## (2×1)-reconstructed silicon (100) surface with one bromine atom bonded to each dimer atom, one impact of a neutral 25 eV Br atom, impinging along the normal, aimed 0.1 Å from the highest Si, with the line 0.77 Å from an Br atom 2.1 Å over the top and 0.10 Å from an Si atom in the top level, surface at 0 K
r2SCAN molecular dynamics results
remark: one trajectory, not a mean
largest depth attained by Br along the inward normal from the uppermost host atom (negative above it): -1.05 Å
r_min(projectile–Br) over the trajectory: 1.67 Å
r_min(projectile–Si) over the trajectory: 1.99 Å
max. recoil energy (target Si atoms): 1.49 eV
max. recoil energy (target Br atoms): 15.98 eV